First-principles data

r2SCAN+rVV10 run on rhombohedral Mo₃Se₃S (R-3) finished: ρ = 6.28 g/cm^3, E_hull (compound itself excluded from the hull) = 71 meV per atom, cohesive energy per atom = 4.80 eV/atom, D(E_F) = 0.70 per eV per atom
r²SCAN run on tetragonal MnAlSi (I4mm) finished: ρ = 5.13 g/cm^3, cohesive energy per atom = 4.12 eV/atom